First-principles data

r²SCAN+D4 predicts that a neutral Zn vacancy in Cd3ZnSSe3 (Pm) (32-atom cell, from the pure elements) (remark: doubtful: it includes the strain energy of another functional's geometry) has a formation enthalpy of 3.86 eV.

DFT-PBEsol gives GaGeN2Ti4 (P-6m2, hexagonal) a single-crystal elastic constant C33 of 311.5 GPa, a single-crystal elastic constant C44 of 133.4 GPa, a Voigt-Reuss-Hill Poisson ratio ν_VRH of 0.248, a speed of sound (longitudinal, polycrystalline) of 7.334 km s⁻¹, a transverse acoustic velocity vT in polycrystalline form of 4.244 km s⁻¹ and a θD from elastic constants of 603.2 K.

DFT (r2SCAN) predicts that a (110) film of Cu8Sb (about 11 Å thick, with Au for the outermost Cu) has a work function Φ of 5.37 eV.

DFT-PBEsol predicts that Cd at the In position (7-fold site) in indium tin selenide (In2SnSe3) (P21/m, monoclinic) (25% Cd doping) has a theoretical E_LUMO − E_HOMO of 0.000 eV.

MACE-MPA-0 (machine-learned potential) gives AgBi2SbTe4 (I4/mmm, tetragonal) a formation energy from the elements of -0.10 eV/atom.

DFT (r2SCAN) gives intermetallic V5Co(010) (Cmmm, orthorhombic) (film 6.1 angstroms in thickness) a γ_surf of 3.18 J m-2.

rVV10+SOC gives Zr at the Ca position in intermetallic CaRhAl5 (P4/mmm, tetragonal) (substituted fraction x = 1/4) (remark: doubtful: it includes the strain energy of another functional's geometry) a ΔE_sub of -1.33 eV.

vdW-DF3-opt1 gives neutral antisite As on the Sb sublattice in AsIn4PSb2 (I-42m, tetragonal) (32-atom supercell, elemental reference states) (remark: doubtful: it includes the strain energy of another functional's geometry) a formation enthalpy of -0.28 eV.

DFT (LDA) predicts that the (110) surface of AgInBi (F-43m) (4.8 Å film) (remark: doubtful) has a DOS near EF (about ±0.2 eV) of 0.570 states/eV per atom.

PBEsol+DMFT predicts that Hf2Fe3Sn (P63/mmc) has a maximum long-time d-shell magnetic moment in the paramagnetic phase of 1.208 μB and a maximum instantaneous local moment of a d shell of 2.096 μB.

DFT (r2SCAN) predicts that Mo at the Ge position in zinc metagermanate (ZnGeO3) (Pnma, orthorhombic) (substituted fraction x = 1/8) has a total magnetic moment per cell of 2 μB and a largest local spin magnetic moment μ_spin of 1.204 μB.

EV93 predicts that ordered PbS0.5Se0.5(101) (I41/amd, tetragonal) (film 10.7 angstroms in thickness) has a conduction band minimum below the vacuum level of 2.62 eV.